{"formula": "InGaZnO4 (amorphous, low density, 5.53 g/cm³)", "case": "O atom (bonded to 1 In, 1 Ga and 1 Zn; 2.86 Å from the defect) at interstitial H (charge -1; as H on metal; nearest metals Zn at 1.8 Å, In at 1.9 Å, Ga at 2.6 Å, Zn at 2.7 Å and Ga at 3.4 Å)", "xc": "DFT (r2SCAN)", "remark": "not checked against measurements; a learned potential made the glass; usually not the lowest form at this charge; without the cell's charged background, about 0.2 eV higher per unit of positive charge; with the core hole its sign may differ", "initial-state O 1s core-level binding energy shift relative to the O average in the defect-free film [eV]": 0.08, "change in the atom's initial-state O 1s binding energy on introducing the defect [eV]": 0.21}
{"formula": "α-cristobalite SiO2(101) with single silanols (one OH per surface Si) at 4.9 per nm²", "case": "reaction O-HfI3* + H2S → O-HfI2(SH)* + HI (co-reactant's ligand exchange; following O-H* + HfI4 → O-HfI3* + HI; the grafted Hf is bonded to one O and one OH of the surface), lateral cell area of 1.63 nm²", "xc": "r2SCAN+rVV10", "TS distance between the H and I atoms that become bonded [Å]": 2.08, "TS distance between the Hf and S atoms that become bonded [Å]": 2.62, "d(S–H) at the TS (bond cleaved) [Å]": 1.50, "d(Hf–I) at the TS (bond cleaved) [Å]": 4.19, "lower bound on the magnitude of the imaginary frequency at the transition state [cm-1]": 32}
{"formula": "baddeleyite-type hafnium(IV) oxide", "case": "rhenium incorporated on the hafnium sublattice, total spin moment of 2 μB in the -1 charge state and 3 μB in the -2 charge state", "xc": "hybrid DFT (HSE06)", "remark": "a lower electronic state was found; one charge is never the lowest (negative U); the spin is unsure; one vibration describes it poorly; from an extrapolated curve; such values missed their lab check", "Huang–Rhys factor S for relaxation in charge state -2 from the geometry of charge state -1": 160}
{"formula": "bare ruthenium(0001)", "case": "(ethylcyclopentadienyl)(pyrrolyl)ruthenium adsorbed on a full inhibitor layer of acetylacetone (enol) (bound by Hacac → C5H7O2* + ½ H2; 2.5 per nm²), slab cell with a surface area of 1.57 nm²", "xc": "r2SCAN+rVV10", "smallest separation between an H atom of the molecule and an O atom of an inhibitor [Å]": 2.33, "z-position of the precursor Ru relative to the top heavy atom of the undisturbed layer [Å]": 0.0, "q_Bader of the adsorbed molecule [e]": 0.00}
{"formula": "diamond cubic Si", "sg": "Fd-3m", "case": "interstitial C next to interstitial H, charge 0, spin 1/2, about C1 symmetry", "xc": "PBEsol on HSE06 geometries", "net spin magnetization summed over all C sites [electrons]": 0.01, "net spin magnetization summed over all H sites [electrons]": 0.00, "net spin magnetization summed over all Si sites [electrons]": 0.99}